Task: estimate the DFT (PBEsol) result for NbTiFe (Imma).
Answer: bulk modulus K 188 GPa

Task: estimate the PET-OMat-S (machine-learned potential) result for La₂PdCuGe₂ (P6̄m2).
Answer: bulk modulus K 76 GPa

Q: What does PET-OMAD-S (machine-learned potential) give for Rb₂Sb₂SSe₃ (P1)?
A: The bulk modulus K is 14 GPa.

Q: What does DFT (PBEsol) give for Rb₃ZnF₆ (P1̄)?
A: The bulk modulus K is 33 GPa.

Task: estimate the DFT (PBEsol) result for MgCu₂Se₂ (P3̄m1).
Answer: bulk modulus K 78 GPa

Task: estimate the PET-OMat-S (machine-learned potential) result for La₂TaNb₃Co₄ (C222).
Answer: bulk modulus K 100 GPa

Q: What does rVV10 give for BaBi2Te4 (R-3m)?
A: The bulk modulus K is 33 GPa.

Task: estimate the DFT (PBEsol) result for MgCd2Zn3O6 (P3m1).
Answer: bulk modulus K 121 GPa

Task: estimate the MACE-MPA-0 (machine-learned potential) result for Zn2Sc3InO8 (R-3m).
Answer: bulk modulus K 149 GPa

Task: estimate the DFT (PBEsol) result for MgPt2Ga (P4/mmm).
Answer: bulk modulus K 172 GPa

Q: What does SevenNet-0 (machine-learned potential) give for LaCu₂AsP (I4mm) (remark: doubtful: it relaxed to a cell whose proportions differ from the given one's by over 8%)?
A: The bulk modulus K is 89 GPa.

Task: estimate the PET-OMAD-S (machine-learned potential) result for monoclinic barium carbonate (P2₁/m).
Answer: bulk modulus K 51 GPa
When BaCO3 (witherite, Pnma) is measured, the bulk modulus is 50.4 GPa (single crystal, 298 K, high-pressure X-ray diffraction).

Q: What does DFT (PBEsol) give for Ru₃Zn (I4/mmm)?
A: The bulk modulus K is 273 GPa.

Task: estimate the PET-OMAD-S (machine-learned potential) result for InGa₆N₇ (R3m).
Answer: bulk modulus K 169 GPa

Q: What does SevenNet-0+D3(BJ) (machine-learned potential) give for SiSbSe₃ (R3̄)?
A: The bulk modulus K is 25 GPa.

Q: What does HSE06 hybrid DFT give for Ba₂Hg₃Ga (Pmm2)?
A: The bulk modulus K is 30 GPa.